Computed values

compound  space group  method  remark  net magnetic moment μ [μB per atom]
BaRh4Al2P2  I4/mmm  r²SCAN  -  0.00
Sr2SiSe4  Pnma  r²SCAN+rVV10  -  0.00
CaPd9As  P4mm  r²SCAN  -  0.00
rubidium tin bromide  P4/mbm  r²SCAN+rVV10  -  0.00
LiBeP  P4/nmm  r²SCAN+rVV10  -  0.00
Rb2Sn2O3  R-3m  vdW-DF-cx  -  0.00
Rb2ThF6  P-62m  r²SCAN  -  0.00
tin(IV) bromide  P21/c  r²SCAN+rVV10  -  0.00
Ba3SrMg2Te2O12  R3m  HSE06  -  0.00
Gd3Lu2Pt2Pb  I-42m  r²SCAN  the magnetic order is undecided  2.88
zirconium tin carbide MAX phase  P63/mmc  r²SCAN+rVV10  -  0.00
La2TeS2  P-3m1  r²SCAN+rVV10  -  0.00
BaYb4Si5  Cmcm  r²SCAN+rVV10  -  0.00
La3Tl5  Cmcm  r²SCAN  -  0.00
vacancy-ordered double perovskite Rb2PdCl6  Fm-3m  HSE06  -  0.00
TiV2Fe5Ge2  R-3m  r²SCAN  -  0.00